free pair of neutral phosphorus and argon atoms, lowest-energy state found, with respect to the isolated atoms | scalar-relativistic CCSD(T) (remark: not checked against measurements) | interatomic potential at 0.15 Å 9684.6 eV | interatomic potential at 0.2 Å 5572.7 eV | interatomic potential at 0.25 Å 3513.5 eV | interatomic potential at 0.3 Å 2401.6 eV | interatomic potential at 0.35 Å 1743.7 eV | interatomic potential at 0.4 Å 1244.8 eV